α-cristobalite SiO$_{2}$(101) surface with 4.9 single silanol groups per nm², band of the antisymmetric Si-O stretch of O bonded to La and two Si (one mode per cell) at the reacting site after the step La-O-H* + HfCl4 → La-O-HfCl3* + HCl (earlier: LaCp3 binds at O-H and loses Cp as CpH, then H2O replaces the grafted group's Cp with OH, releasing CpH (twice)), simulation cell of 1.6 nm² by r2SCAN+rVV10 (remark: not checked against measurements; the product may have lower forms) -> infrared intensity (per cell, field normal to the surface) 150 km/mol